Simulation summary

Pt2Cu3 (No. 166), reaction: uptake_O2 by the RPA on a reaction (on r2SCAN's orbitals, with some energies from r2SCAN) (remark: from its rivals) -> RPA energy release (−ΔE) for the O2 uptake reaction 2.60 eV per molecule
Hf2SnC MAX phase (P63/mmc), reaction: uptake_O2 by the RPA on a reaction (on r2SCAN's orbitals) -> RPA energy release (−ΔE) for the O2 uptake reaction 10.31 eV per molecule